r²SCAN predicts that RbLaO₂ (R3̄m, #166) has an electron density-of-states effective mass of 1.5 mₑ, a conduction band effective density of states Nc at 300 K of 4.8e+19 per cm³, an energy separation to the next conduction band of 1.69 eV, a hole effective mass of 2.2 mₑ, a hole DOS effective mass of 8.6 mₑ and a 300 K effective density of valence-band states NV of 6.3e+20 per cm³.